Calculated properties

Formula	System	Functional	Remark	Result
gaseous Al(vinyl)3	name: trivinylaluminium	ωB97X-D3(BJ)	-	charge on the Al atom from Hirshfeld population analysis (HPA) 0.55 e; Hirshfeld charge on each vinyl ligand -0.18 e
gaseous AlMe(hfac)	name: (hexafluoroacetylacetonato)(methyl)aluminium	ωB97X-D3(BJ)	-	charge on the Al atom from Hirshfeld population analysis (HPA) 0.74 e; Hirshfeld charge on the CH₃ ligand -0.10 e; Hirshfeld charge on the hexafluoroacetylacetonato ligand -0.64 e; Hirshfeld N_α − N_β for the Al atom 0.02; spin population on the CH₃ ligand from Hirshfeld analysis 0.00; Hirshfeld spin population on the hexafluoroacetylacetonato ligand 0.98
gaseous AlMe(NMe2)	name: (dimethylamido)(methyl)aluminium	ωB97X-D3(BJ)	-	charge on the Al atom from Hirshfeld population analysis (HPA) 0.36 e; Hirshfeld charge on the CH₃ ligand -0.17 e; NMe₂ fragment Hirshfeld charge -0.19 e; Hirshfeld N_α − N_β for the Al atom 0.80; spin population on the CH₃ ligand from Hirshfeld analysis 0.12; spin population (Hirshfeld) on N(CH3)2 0.08
gaseous AlMe2⁺	singlet, cation of: dimethylaluminium	ωB97X-D3(BJ)	-	charge on the Al atom from Hirshfeld population analysis (HPA) 0.97 e; sum of Hirshfeld atomic charges within each CH3 ligand 0.02 e
gaseous AlCl2Br	name: bromodichloroaluminium	ωB97X-D3(BJ)	-	charge on the Al atom from Hirshfeld population analysis (HPA) 0.51 e; Hirshfeld (stockholder) charge of each Cl atom -0.18 e; charge on the Br atom from Hirshfeld population analysis (HPA) -0.15 e
gaseous AlH2(AsH3)	name: (arsine)dihydridoaluminium	ωB97X-D3(BJ)	-	charge on the Al atom from Hirshfeld population analysis (HPA) 0.10 e; charge from Hirshfeld population analysis on each terminal H bound to the central Al -0.17 e; Hirshfeld charge on the arsine ligand 0.25 e; Hirshfeld N_α − N_β for the Al atom 0.77; Hirshfeld spin density on each terminal H of the central Al atom 0.05; Hirshfeld spin population on the arsine ligand 0.13
gaseous Al(NMe2)3⁺	doublet, cation of: tris(dimethylamido)aluminium	ωB97X-D3(BJ)	-	charge on the Al atom from Hirshfeld population analysis (HPA) 0.65 e; minimum q_Hirshfeld among the NMe₂ ligands -0.07 e; most positive Hirshfeld partial charge on a single N(CH3)2 ligand 0.48 e; Hirshfeld N_α − N_β for the Al atom 0.03; lowest Hirshfeld group spin population among the N(CH3)2 ligands 0.01; maximum Hirshfeld spin population on a single dimethylamido ligand 0.94
gaseous Al(C5Me5)Me2⁺	doublet, cation of: dimethyl(pentamethylcyclopentadienyl)aluminium	ωB97X-D3(BJ)	-	charge on the Al atom from Hirshfeld population analysis (HPA) 0.53 e; Hirshfeld charge on the pentamethylcyclopentadienyl ligand 0.70 e; sum of Hirshfeld atomic charges within each CH3 ligand -0.11 e; Hirshfeld N_α − N_β for the Al atom 0.03; Hirshfeld spin population on the pentamethylcyclopentadienyl ligand 0.85; unpaired spin population on each methyl ligand from Hirshfeld analysis 0.06
gaseous AlMeCl⁺	singlet, cation of: chloro(methyl)aluminium	ωB97X-D3(BJ)	-	charge on the Al atom from Hirshfeld population analysis (HPA) 0.95 e; Hirshfeld charge on the CH₃ ligand 0.07 e; charge on the Cl atom from Hirshfeld population analysis (HPA) -0.02 e
gaseous AlCl2(OEt)⁺	doublet, cation of: dichloro(ethoxo)aluminium	ωB97X-D3(BJ)	-	charge on the Al atom from Hirshfeld population analysis (HPA) 0.69 e; Hirshfeld (stockholder) charge of each Cl atom -0.08 e; Hirshfeld charge of the OEt ligand 0.47 e; Hirshfeld N_α − N_β for the Al atom 0.02; Hirshfeld ρ_s per Cl atom 0.02; spin population on the ethoxido ligand from Hirshfeld analysis 0.95
gaseous Al(OAc)3⁻	doublet, rearranged, anion of: tris(acetato)aluminium	ωB97X-D3(BJ)	the ion is at best metastable	charge on the Al atom from Hirshfeld population analysis (HPA) 0.63 e; Hirshfeld N_α − N_β for the Al atom 0.04
gaseous AlCl3(OH2)⁻	doublet, in loosely held pieces, anion of: aquatrichloroaluminium	ωB97X-D3(BJ)	-	charge on the Al atom from Hirshfeld population analysis (HPA) 0.36 e; Hirshfeld (stockholder) charge of each Cl atom -0.35 e; Hirshfeld N_α − N_β for the Al atom 0.03; minimum Cl atomic spin population (Hirshfeld) 0.00; max. Hirshfeld spin on any one Cl atom 0.01